Simulation summary

[AMSET (on r2SCAN's bands)] monoclinic KSbO2 (C2/c), light: 405, lifetime: 1, gap: HSE06, bands: semilocal: μn in the cell = 25.7 cm2/V·s, hole mobility μp in the solar cell = 3.9 cm2/V·s
[r2SCAN+DMFT at 600 K with a fixed double counting] ThCr2Ge2 (I4/mmm), double counting: fixed, bands: r2scan, kelvin: 600: magnetic-ion contribution to the states at the poorer edge of the DMFT gap (0 if there is no gap or a wide band sets it) = 0.00 %
[r2SCAN] monoclinic BaMgSn2Se6 (C2/c): formation energy per atom = -1.02 eV per atom
[r2SCAN] rhombohedral ZrMo2Be2C4 (R-3m): formation energy per atom = -0.37 eV per atom
[r2SCAN+U] double perovskite Ca2FeOsO6 (P2_1/c), (11-3)-oriented surface: ionisation energy = 4.91 eV
[G₀W₀@HSE06 with spin-orbit coupling] hexagonal Ge2Sb2Te5 (P-3m1): E_inv (G0W0, negative for inverted bands) = -0.64 eV, energy margin of the topological classification (G0W0) = 0.64 eV
[PBEsol] antiperovskite MgCo3C: maximum local moment m_max = 0.36 Bohr magnetons, magnetization = 0.23 T, magnitude of the spin polarisation P at the Fermi energy = 64 %, energy of the lowest non-ferromagnetic order relative to the ferromagnetic state = 10 meV per magnetic atom
[PBEsol+DMFT at 600 K with a fixed double counting] tetragonal Ti5V2MnC8 (I4/mmm), double counting: fixed, bands: pbesol, kelvin: 600: magnetic-ion contribution to the states at the poorer edge of the DMFT gap (0 if there is no gap or a wide band sets it) = 0.00 %
[r2SCAN+rVV10] orthorhombic CaRuSb2Te6 (Pmc2_1): net spin moment = 0.00 μ_B/atom
[the learned potential PET-OMATPES, at its own relaxed structure and not DFT's] rhombohedral CoGaGe (R-3m): MLIP-relaxed volume = 14.54 Å3/atom, E_f (MLIP energies, MLIP-relaxed geometries) = -0.105 eV per atom, ΔE_MLIP vs. competing phases (all phases MLIP-relaxed) = 50 meV per atom
[r2SCAN] monoclinic La2MgMoO6 (P2_1/c): bulk modulus = 157 GPa
[r2SCAN+U] NiInO3 (P4/mbm): mass density = 7.25 g/cm³, E_compound − E_competing phases = 273 meV per atom, DOS at EF = 0.13 per eV per atom
[r2SCANh] tetragonal Li4MgMnN4 (I-42m): net spin moment = 0.10 μ_B/atom
[HSE06] orthorhombic LiTiVO4 (Cmcm): calculated band-gap energy = 2.61 eV
[r2SCAN] rocksalt beryllium monoxide: modulus of rigidity = 159 GPa, Young's modulus E = 397 GPa; vs measured: BeO (P63mc): shear modulus 159 GPa (298 K, polycrystal average from single-crystal values), Young's modulus 345 GPa
[r2SCAN] monoclinic YScF6 (P2_1/m): calculated band-gap energy = 6.23 eV
[r2SCAN+U] orthorhombic TiW2O6 (Cmmm): net spin moment = 0.00 μ_B/atom
[r2SCAN] trigonal Nb2VN3 (P-3m1): maximum local moment m_max = 1.30 Bohr magnetons, magnetization = 0.00 T, magnitude of the spin polarisation P at the Fermi energy = 0.00 %
[r2SCANh] Cd2(SeO3)(SeO4) (Cm): net spin moment = 0.00 μ_B/atom
[r2SCAN+U] rhombohedral Ni2ScNbO6 (R3): formation energy per atom = -2.49 eV per atom
[r2SCAN] triclinic NiAl3O4(OH)4 (P-1): mass density = 3.55 g/cm³, E_compound − E_competing phases = 14 meV per atom, E_coh = 5.09 eV per atom
[r2SCAN] TiMnSn4 (P6222), (0001) surface: surface energy γ = 0.74 J m-2
[r2SCAN] cubic Hf3NbH8 (Pm-3m), (221)-oriented surface: surface energy γ = 1.44 J m-2
[PET-MAD, harmonic, on a structure that the potential relaxed and DFT didn't] LaBiO2 (P-1): lowest zone-center optical phonon frequency (MLIP, imaginary shown as negative) = 3 cm⁻¹, highest Γ-point phonon frequency without LO-TO splitting (machine-learning potential) = 638 cm⁻¹, lowest cell-doubling zone-boundary phonon frequency (MLIP, imaginary modes shown as negative) = -40 cm⁻¹, most negative phonon frequency (MLIP, 0 if no imaginary modes) = -40 cm⁻¹, highest phonon frequency from a machine-learned interatomic potential = 638 cm⁻¹
[r2SCAN] cubic Fe3Co2Al8 (I-43m), (111)-oriented surface: surface energy γ = 1.73 J m-2
[vdW-DF3-opt2] trigonal Bi2Ge2Te2Se3 (P-3m1): mass density = 6.95 g/cm³, E_compound − E_competing phases = 25 meV per atom
[r2SCAN] monoclinic Sr2MoO5 (P2_1/c): formation energy per atom = -2.83 eV per atom
[r2SCAN+U+rVV10] monoclinic TiAsO3 (P2_1/c): net spin moment = 0.00 μ_B/atom
[rev-vdW-DF2] orthorhombic PdGeS3 (Pmma): mass density = 4.27 g/cm³, E_compound − E_competing phases = 6 meV per atom; vs measured: PdGeS3 (monoclinic): density 4.298 g/cm³ (X-ray density)
[r2SCAN+rVV10] rhombohedral Rb2Sr2Au3Bi (R-3m): modulus of rigidity = 16 GPa, Young's modulus E = 40 GPa
[r2SCAN] hexagonal VN (vanadium(III) nitride) (P6_3/mmc), spin-restricted: modulus of rigidity = 213 GPa, Young's modulus E = 530 GPa; vs measured: VN (Fm-3m): shear modulus 159 GPa (isotropic average); VN (NaCl type, Fm-3m): Young's modulus 357 GPa
[HSE06] orthorhombic AgSbTeS (Pnma): calculated band-gap energy = 0.87 eV